{"compound": "β-Si3N4(0001) (6.0 NH2/nm², 6.0 NH/nm²)", "system": "surface N atom (bonded to 2 Si, and to Ga of the adsorbate; 1.4 Å below the adsorbate-free surface's top heavy atom) beside the adsorbed product of the step N-GaEt2* + NH3 → N-GaEt(NH2)* + C2H6 (earlier: GaEt3 binds at N-H and loses Et as C2H6), coverage 0.67 per nm²", "method": "HSE06 ΔSCF on r2SCAN+rVV10 geometries", "remark": "its lab check passed, but had no case like this; the product may have lower forms", "N 1s core-electron binding energy (CEBE) from the adsorbate-free substrate's vacuum level on a scale anchored to one measured line [eV]": 400.19, "N 1s chemical shift referenced to the substrate's own N 1s line [eV]": -0.25}